Calculated properties

When a (110)-oriented surface of cubic Mn₂CuGa (Fm3̄m) is calculated with DFT-r2SCAN, the work function is 4.5 eV.
We ran DFT-r2SCAN on a (101̄0)-oriented surface of hexagonal Nb₄VN₅ (P6₃/mmc) and found that its work function is 4.9 eV.
When a (110)-oriented surface of cubic PbPtSe (P2₁3) is calculated with DFT-r2SCAN, the work function is 4.2 eV.
We ran DFT-r2SCAN on the (121) surface of Mn4Pd (I4/m) and found that its work function is 4.4 eV.
When the (321) surface of Ta6IrAu (Pm-3) is calculated with DFT-r2SCAN, the work function is 4.1 eV.
When a (010)-oriented surface of orthorhombic Co₂Be (Pnma) is calculated with DFT-r2SCAN, the work function is 4.7 eV.
When a (210)-oriented surface of cubic Co₂FeGa (Fm3̄m) is calculated with DFT-r2SCAN, the work function is 4.3 eV.
We ran DFT-r2SCAN on the (013) surface of Ta2CoB2 (Immm) and found that its work function is 4.6 eV.
When a (100)-oriented surface of orthorhombic Lu₂WRu₆Sn₃ (Immm) is calculated with DFT-r2SCAN, the work function is 4.2 eV.
When a (111)-oriented surface of tetragonal YSbSe (P4/nmm) is calculated with r²SCAN+D4, the work function is 3.9 eV.
We ran DFT-r2SCAN on the (001) surface of Hf3TiN (C2/m) and found that its work function is 4.0 eV.
When a (010)-oriented surface of orthorhombic Sc₂Mn₃Fe (Cmcm) is calculated with DFT-r2SCAN, the work function is 3.6 eV.
We ran DFT-PBEsol on a (111)-oriented surface of orthorhombic UTi (Pmma) and found that its work function is 3.9 eV.
We ran DFT-r2SCAN on a (0001)-oriented surface of rhombohedral Na₂Mg₃Pb₂ (R3̄m) and found that its work function is 2.3 eV.
We ran DFT-r2SCAN on the (10-10) surface of HfNbMn4 (P63mc) and found that its work function is 4.0 eV.
When the (312) surface of Fe6CoPt (Pm-3) is calculated with DFT-r2SCAN, the work function is 4.2 eV.
We ran DFT-r2SCAN on a (121)-oriented surface of D1a WNi₄ (spin-restricted) and found that its work function is 5.1 eV.
When a (0001)-oriented surface of trigonal V₂Mn₃Ga (P3̄m1) is calculated with DFT-r2SCAN, the work function is 4.5 eV.
We ran DFT-r2SCAN on a (112̄0)-oriented surface of rhombohedral Li₂Co (R3̄m) and found that its work function is 2.8 eV.
When a (001)-oriented surface of tetragonal Ra₃Fe₂ZrTi₂Ge₂N₆ (P4/nmm) (spin-restricted) is calculated with DFT-r2SCAN, the work function is 1.6 eV.
We ran r²SCAN+rVV10 on a (100)-oriented surface of tetragonal TlPm₄Se₃ (I4/mmm) and found that its work function is 3.2 eV.
When a (331)-oriented surface of cubic TiMnRu₂ (Fm3̄m) is calculated with DFT-r2SCAN, the work function is 4.2 eV.
When the (01-15) surface of Cs3AgI2 (P-3m1) is calculated with DFT-r2SCAN, the work function is 2.0 eV.
We ran DFT-r2SCAN on a (101̄0)-oriented surface of hexagonal MoAgAsS (P6₃mc) and found that its work function is 4.6 eV.